Simulation summary

Calculations on Hf2N2Se (P-3m1) with GGA-PBE yield a net moment of 0.00 μB per atom.